bare W(110) following fluorine adsorption, 4.7 × 10¹⁴ cm⁻² F added, reaction 1/2 F2(g) → F(surface), A = 0.85 nm² per surface cell / rev-vdW-DF2//r²SCAN+rVV10 (remark: r2SCAN+rVV10 missed its lab check) / coverage-averaged reaction energy, 0 → this coverage: -3.91 eV / ΔE_r averaged over the coverage interval starting at 3.5 nm⁻² and ending at this coverage: -3.88 eV
bare Cu(111) following iodine adsorption, 6.1 × 10¹⁴ cm⁻² I added, reaction I(g) → I(surface), A = 0.66 nm² per surface cell / r²SCAN+rVV10 (remark: this method missed its lab check) / coverage-averaged reaction energy, 0 → this coverage: -3.11 eV
previously adsorbate-free (111) face of bixbyite-structure In2O3 carrying 10.1 hydrogen adatoms per square nanometer, reaction 1/2 H2(g) → H(surface), A = 1.78 nm² per surface cell / HSE06//r²SCAN+rVV10 (remark: not checked against measurements; a rebuilt layer, which a real surface needn't reach; electrons probably enter the slab's conduction band, so it's sensitive to the cell and method) / coverage-averaged reaction energy, 0 → this coverage: -0.33 eV / ΔE_r averaged over the coverage interval starting at 6.8 nm⁻² and ending at this coverage: -0.46 eV
amorphous HfO2 with 6.7 OH per nm², after replacing 3.3 OH per nm² by Cl, reaction OH(surface) + HCl(g) → Cl(surface) + H2O(g), 1.20 nm² cell / rev-vdW-DF2//r²SCAN+rVV10 (remark: not checked against measurements; a rebuilt layer, which a real surface needn't reach; one patch of a glass that a learned potential made) / coverage-averaged reaction energy, 0 → this coverage: -0.37 eV / ΔE_r averaged over the coverage interval starting at 1.7 nm⁻² and ending at this coverage: -0.25 eV
initially bare Al(110), after adsorbing 1.1 O per nm², reaction H2O(g) → O(surface) + H2(g), 0.90 nm² cell / r²SCAN+rVV10 (remark: this method missed its lab check) / coverage-averaged reaction energy, 0 → this coverage: -1.77 eV
initially bare Pt(110), after adsorbing 18.4 Cl per nm², reaction Cl(g) → Cl(surface), 0.87 nm² cell / RPBE//r²SCAN+rVV10 (remark: r2SCAN+rVV10 missed its lab check; a rebuilt layer, which a real surface needn't reach; its electronic state is in doubt; r2SCAN+rVV10's magnetism here may be an artefact) / coverage-averaged reaction energy, 0 → this coverage: -2.04 eV
F-covered InP(110) at a coverage of 20.4 F atoms/nm², starting from the clean surface, reaction 1/2 F2(g) → F(surface), A = 1.47 nm² per surface cell / rev-vdW-DF2//r²SCAN+rVV10 (remark: r2SCAN+rVV10 missed its lab check on metals; a rebuilt layer, which a real surface needn't reach) / coverage-averaged reaction energy, 0 → this coverage: -3.26 eV / ΔE_r averaged over the coverage interval starting at 16.3 nm⁻² and ending at this coverage: -3.22 eV
Si(100) 2×1 with both atoms of every dimer bearing one H, and Cl in place of 1.7 H per nm², reaction H(surface) + 1/2 Cl2(g) → Cl(surface) + 1/2 H2(g), A = 1.18 nm² per surface cell / HSE06//r²SCAN+rVV10 (remark: r2SCAN+rVV10 missed its lab check on metals) / coverage-averaged reaction energy, 0 → this coverage: -1.63 eV
bare Ru(10-10) following oxygen adsorption, 8.7 × 10¹⁴ cm⁻² O added, reaction 1/2 O2(g) → O(surface), A = 0.92 nm² per surface cell / RPBE//r²SCAN+rVV10 (remark: r2SCAN+rVV10 missed its lab check; r2SCAN+rVV10's magnetism here may be an artefact) / coverage-averaged reaction energy, 0 → this coverage: -2.26 eV / ΔE_r averaged over the coverage interval starting at 6.5 nm⁻² and ending at this coverage: -2.13 eV
slab of GaN(0001) passivated with OH on ¾ of its uppermost Ga atoms and H2O on the remaining ¼, after one-for-one replacement of OH by F to a coverage of 5.7 F/nm², reaction OH(surface) + 1/2 F2(g) → F(surface) + 1/2 O2(g) + 1/2 H2(g), A = 1.05 nm² per surface cell / r²SCAN+rVV10 (remark: not checked against measurements; the polar slab has an unscreened field; the starting surface has a lower form) / coverage-averaged reaction energy, 0 → this coverage: -0.60 eV
initially bare C-type (bixbyite) Y2O3(111) after HF adsorption to a surface coverage of 0.5 per square nanometer, reaction HF(g) → HF(surface, split or whole), A = 1.94 nm² per surface cell / r²SCAN+rVV10 (remark: not checked against measurements) / coverage-averaged reaction energy, 0 → this coverage: -3.07 eV
bare Mo(100) following sulfur adsorption, 1.3 × 10¹⁴ cm⁻² S added, reaction 1/2 S2(g) → S(surface), A = 0.79 nm² per surface cell / r²SCAN+rVV10 (remark: this method missed its lab check; a rebuilt layer, which a real surface needn't reach; r2SCAN+rVV10's magnetism here may be an artefact) / coverage-averaged reaction energy, 0 → this coverage: -4.41 eV
rearranged form of amorphous Al2O3 with OH, after replacing 5.4 OH per nm² by Cl, reaction OH(surface) + HCl(g) → Cl(surface) + H2O(g), 1.11 nm² cell / r²SCAN+rVV10 (remark: not checked against measurements; a rebuilt layer, which a real surface needn't reach; one patch of a glass that a learned potential made) / coverage-averaged reaction energy, 0 → this coverage: 0.05 eV / ΔE_r averaged over the coverage interval starting at 3.6 nm⁻² and ending at this coverage: 0.36 eV
β-Si3N4(0001) with 6.0 OH and 6.0 NH per nm², after replacing 0.7 OH per nm² by Cl, reaction OH(surface) + HCl(g) → Cl(surface) + H2O(g), 1.50 nm² cell / r²SCAN+rVV10 (remark: not checked against measurements; the starting surface has a lower form) / coverage-averaged reaction energy, 0 → this coverage: 0.31 eV
hydroxylated wurtzite ZnO(0001) (5.6 bridging OH/nm²) with 3.7 OH/nm² exchanged for Br, reaction OH(surface) + HBr(g) → Br(surface) + H2O(g), A = 1.08 nm² per surface cell / RPBE//r²SCAN+rVV10 (remark: not checked against measurements; the polar slab has an unscreened field) / coverage-averaged reaction energy, 0 → this coverage: -1.18 eV / ΔE_r averaged over the coverage interval starting at 1.9 nm⁻² and ending at this coverage: -1.09 eV
pristine rutile SnO2(110) after adsorption of 0.8 HCl/nm², reaction HCl(g) → HCl(surface, split or whole), A = 1.29 nm² per surface cell / rev-vdW-DF2//r²SCAN+rVV10 (remark: not checked against measurements; sensitive to the slab's thickness) / coverage-averaged reaction energy, 0 → this coverage: -2.12 eV
monolayer MoS2, after adsorbing 8.6 O per nm², reaction O(g) → O(surface), 1.40 nm² cell / HSE06//r²SCAN+rVV10 (remark: not checked against measurements; a rebuilt layer, which a real surface needn't reach) / coverage-averaged reaction energy, 0 → this coverage: -3.68 eV
4H-SiC(0001), with one H on each top Si atom, after replacing 6.1 H per nm² by F, reaction H(surface) + HF(g) → F(surface) + H2(g), A = 0.98 nm² per surface cell / r²SCAN+rVV10 (remark: this method missed its lab check on metals; on the hexagonally stacked one of this polytype's two terraces) / coverage-averaged reaction energy, 0 → this coverage: -1.38 eV / ΔE_r averaged over the coverage interval starting at 3.1 nm⁻² and ending at this coverage: -1.37 eV
rearranged form of amorphous InGaZnO4 with OH, after replacing 3.4 OH per nm² by F, reaction OH(surface) + 1/2 F2(g) → F(surface) + 1/2 O2(g) + 1/2 H2(g), 1.16 nm² cell / RPBE//r²SCAN+rVV10 (remark: not checked against measurements; one patch of a glass that a learned potential made) / coverage-averaged reaction energy, 0 → this coverage: -0.68 eV
Br-covered NiAl(110) at a coverage of 8.7 Br atoms/nm², starting from the clean surface, reaction 1/2 Br2(g) → Br(surface), A = 0.92 nm² per surface cell / rev-vdW-DF2//r²SCAN+rVV10 (remark: r2SCAN+rVV10 missed its lab check) / coverage-averaged reaction energy, 0 → this coverage: -1.68 eV / ΔE_r averaged over the coverage interval starting at 4.3 nm⁻² and ending at this coverage: -1.65 eV
initially clean AlN(10-10) with 3.2 nm⁻² of N replaced, each by 3 Br, reaction N(surface) + 3 HBr(g) → 3 Br(surface) + NH3(g), A = 0.93 nm² per surface cell / rev-vdW-DF2//r²SCAN+rVV10 (remark: not checked against measurements; a rebuilt layer, which a real surface needn't reach) / coverage-averaged reaction energy, 0 → this coverage: -3.56 eV / ΔE_r averaged over the coverage interval starting at 2.2 nm⁻² and ending at this coverage: -1.70 eV
Si0.5Ge0.5(100)-(2×1), with one H on each dimer atom, after replacing 6.5 H per nm² by Cl, reaction H(surface) + 1/2 Cl2(g) → Cl(surface) + 1/2 H2(g), 1.23 nm² cell / RPBE//r²SCAN+rVV10 (remark: r2SCAN+rVV10 missed its lab check on metals; one random arrangement of the alloy) / coverage-averaged reaction energy, 0 → this coverage: -1.41 eV
α-quartz SiO2(0001) with 9.7 geminal silanols per nm², after adsorbing 4.2 HF per nm², reaction HF(g) → HF(surface, split or whole), 1.44 nm² cell / r²SCAN+rVV10 (remark: not checked against measurements; a rebuilt layer, which a real surface needn't reach) / coverage-averaged reaction energy, 0 → this coverage: -0.78 eV / ΔE_r averaged over the coverage interval starting at 2.8 nm⁻² and ending at this coverage: -0.78 eV
initially clean TiN(100) with 8.4 nm⁻² of N replaced, each by 2 O, reaction N(surface) + O2(g) → 2 O(surface) + 1/2 N2(g), A = 0.71 nm² per surface cell / r²SCAN+rVV10 (remark: not checked against measurements; a rebuilt layer, which a real surface needn't reach) / coverage-averaged reaction energy, 0 → this coverage: -6.33 eV
Br-substituted m-ZrO2(-111), initially bare, with 6.8 O per nm² removed and 2 Br added for each, reaction O(surface) + Br2(g) → 2 Br(surface) + 1/2 O2(g), A = 1.33 nm² per surface cell / rev-vdW-DF2//r²SCAN+rVV10 (remark: not checked against measurements; a rebuilt layer, which a real surface needn't reach) / coverage-averaged reaction energy, 0 → this coverage: 0.96 eV
hydroxylated (001) surface of anatase TiO2, carrying 4.7 terminal OH per nm², with 0.8 HCl per nm² adsorbed, reaction HCl(g) → HCl(surface, split or whole), A = 1.28 nm² per surface cell / r²SCAN+rVV10 (remark: not checked against measurements; a rebuilt layer, which a real surface needn't reach) / coverage-averaged reaction energy, 0 → this coverage: -1.06 eV
Br adsorbed on clean Ge(100)-p(2×2) with tilted dimers, 1.6 atoms/nm², reaction 1/2 Br2(g) → Br(surface), A = 1.28 nm² per surface cell / r²SCAN+rVV10 (remark: this method missed its lab check on metals) / coverage-averaged reaction energy, 0 → this coverage: -2.02 eV
bare Rh(100) following oxygen adsorption, 20.9 × 10¹⁴ cm⁻² O added, reaction 1/2 O2(g) → O(surface), A = 1.15 nm² per surface cell / rev-vdW-DF2//r²SCAN+rVV10 (remark: r2SCAN+rVV10 missed its lab check; a rebuilt layer, which a real surface needn't reach; its electronic state is in doubt; r2SCAN+rVV10's magnetism here may be an artefact; this coverage is unstable against its neighbours, or a lower structure was missed) / coverage-averaged reaction energy, 0 → this coverage: -1.43 eV / ΔE_r averaged over the coverage interval starting at 13.9 nm⁻² and ending at this coverage: -0.93 eV
bare Ir(111) following nitrogen adsorption, 5.2 × 10¹⁴ cm⁻² N added, reaction 1/2 N2(g) → N(surface), A = 0.76 nm² per surface cell / RPBE//r²SCAN+rVV10 (remark: r2SCAN+rVV10 missed its lab check) / coverage-averaged reaction energy, 0 → this coverage: 0.30 eV / ΔE_r averaged over the coverage interval starting at 3.9 nm⁻² and ending at this coverage: 0.42 eV